With r²SCAN, we obtain for Li₂Cu₂SiTe₃Se in Pnma, orthorhombic a rigidity modulus of 22 GPa and a Young's modulus E of 55 GPa. Calculations on ZnMnSnO₄ in P4₁22, tetragonal with r²SCAN yield a rigidity modulus of 60 GPa and a Young's modulus E of 160 GPa. Calculations on Zr₁₃Nb₃N₁₆ in Pm3̄m, cubic with r²SCAN yield a rigidity modulus of 138 GPa and a Young's modulus E of 354 GPa. With r²SCAN, we obtain for NdCu₂Si₂ in I4/mmm, tetragonal a rigidity modulus of 80 GPa and a Young's modulus E of 196 GPa. Calculations on Zn₅O₄F₂ in Pnnm, orthorhombic with r²SCAN yield a rigidity modulus of 41 GPa and a Young's modulus E of 111 GPa. Calculations on RbMgAlP₂ in P2/c, monoclinic with r²SCAN yield a rigidity modulus of 29 GPa and a Young's modulus E of 71 GPa. Calculations on Na₃Sn₂GeP₃ in P31m, trigonal with r2SCAN+rVV10 yield a rigidity modulus of 23 GPa and a Young's modulus E of 57 GPa. With r²SCAN, we obtain for Th₅Ge₃ in P6₃/mcm, hexagonal a rigidity modulus of 42 GPa and a Young's modulus E of 108 GPa. Calculations on YbCoSi in Pnma with r²SCAN yield a rigidity modulus of 57 GPa and a Young's modulus E of 140 GPa. With PBEsol, we obtain for HfW₇ in Im3̄m, cubic a rigidity modulus of 133 GPa and a Young's modulus E of 345 GPa. Calculations on CsHf₆Zr₃N₁₂ in P31m, trigonal with PBEsol yield a rigidity modulus of 33 GPa and a Young's modulus E of 87 GPa. Calculations on Ba3GaSb3 in Cmce with r2SCAN+rVV10 yield a rigidity modulus of 18 GPa and a Young's modulus E of 46 GPa.